DFT results

Task: estimate the DFT-r2SCAN result for chalcopyrite ZnGeN$_{2}$ (remark: signs depend on the cell's orientation).
Answer: Pockels coefficient (r63) -0.37 pm/V and Pockels coefficient (r41) -0.36 pm/V

Task: estimate the DFT-PBEsol result for NiPd (C2/m).
Answer: resistivity at 300 K (a) 3.5 μΩ cm, resistivity at 300 K (b) 2.5 μΩ cm and resistivity at 300 K (c) 3.0 μΩ cm

Q: What does DFT-r2SCAN give for BaSr2Ge3O9 (P-1)?
A: The formation energy is -2.5 eV per atom.

Q: What does HSE06 with spin–orbit coupling give for BiAsTe$_{3}$ (P2$_{1}$/m)?
A: The undoped conductivity over relaxation time (third, 300 K) is 0.0013 ×10¹⁸ per Ω m s, the undoped conductivity over relaxation time (third, 600 K) is 0.17 ×10¹⁸ per Ω m s and the undoped conductivity over relaxation time (third, 900 K) is 0.99 ×10¹⁸ per Ω m s.